According to LAK on r2SCAN geometries, an O atom (bonded to 1 In and 3 Zn; 3.31 Å from the defect) at an O vacancy (charge 0; the missing O was bonded to 3 In; nearest metals In at 1.7 Å, In at 1.9 Å, In at 2.0 Å, Zn at 3.1 Å and Zn at 3.4 Å) in InGaZnO4 in a low-density amorphous state at 4.75 g/cm³ (remark: such values missed their lab check; a learned potential made the glass) has a quadrupole coupling C_Q of ¹⁷O of 2.56 MHz.